[HSE06 hybrid DFT] As₂Ir₂Sr (100) (I4/mmm), 8.1 Å film: work function = 3.91 eV